Simulation summary

[r2SCAN+rVV10] clean mixed-dimer InP(001)-(2×4) surface, neutral B atom on In's site, 2.77 nm² slab cell (remark: includes a rearrangement of the surface): mean length of the B atom's bonds to the host (in the second atomic layer (a fourfold site next to one cation)) = 1.95 Å